First-principles data

Compound & Symmetry & Case & Method & Remark & Result \\
\hline
zinc telluride & - & substitutional H on the Te site & HSE06 hybrid DFT & spin-orbit coupling matters here, and is left out; this method missed its lab check & transition level ε(1+/1-) measured from the VBM 1.43 eV; transition level ε(1+/1-) measured down from the CBM 0.90 eV; transition level ε(1-/2-) measured from the VBM 1.96 eV; transition level ε(1-/2-) measured down from the CBM 0.37 eV \\
gallium nitride & - & substitutional Rh on the Ga site & DD-RSH-CAM & less sure for a partly filled d or f shell & transition level ε(2+/1+) measured from the VBM 1.14 eV; transition level ε(2+/1+) measured down from the CBM 2.49 eV; transition level ε(1+/0) measured from the VBM 1.64 eV; donor ionization energy (1+/0) 2.00 eV; acceptor ionization energy (0/1-) 2.19 eV; transition level ε(0/1-) measured down from the CBM 1.45 eV \\
4H-silicon carbide & - & Cu interstitial & r2SCAN with HSE06 band edges + a hydrogenic model with r2SCAN's band mass & a lower state may be missing; less sure for a partly filled d or f shell; the host's gap may be too narrow & transition level ε(1+/0) measured from the VBM 3.09 eV; donor ionization energy (1+/0) 0.05 eV \\
β-Si3N4 & P63/m & As on N's site, on the N site with 3 Si neighbours at a mean 1.73 Å, net spin 1 μB at charge +1 and 0 μB at charge 0, in a metastable form at charge 0 & HISS & one charge is never the lowest (negative U); this method missed its lab check & transition level ε(1+/0) measured from the VBM 2.84 eV; donor ionization energy (1+/0) 3.78 eV \\